Q: What does r2SCAN on HSE06 geometries give for F on O's site next to interstitial H in monoclinic HfO2 (P21/c) (charge -1, spin 1/2, on the O site with 3 Hf at a mean 2.08 Å, about C1 symmetry, nucleus: Hf with 7 O at 2.07 to 2.30 Å, 3.25 Å from the atom with the most spin) (remark: hardly checked against measurements for such a metal; this charge is never the stable one; the orbital term is left out, and may be large; the isotropic part lacks core polarization)?
A: The isotropic component of the ¹⁷⁷Hf hyperfine tensor is -18.8 MHz and the ¹⁷⁷Hf anisotropic hyperfine parameter b (A∥ = a + 2b) is 4.59 MHz.